Simulation summary

According to r²SCAN+U, monoclinic CoCrO4·H2O (C2/c, #15) has a quadrupole coupling size (Cr) of 5.04 MHz, a highest NQR line (Cr) of 2.67 MHz, a field gradient Vzz (H) of 3.25 ×10²¹ V/m², a field gradient's asymmetry (H) of 0.09, a quadrupole coupling size (H) of 0.225 MHz and a highest NQR line (H) of 0.173 MHz.
According to r2SCAN meta-GGA, cubic YZnF6 (Fm-3m, #225) has an absorption of a small sphere in water (400 to 700 nm) of 7.8 μm²/μm³ and an absorption of a small sphere in water (700 to 1350 nm) of 24 μm²/μm³.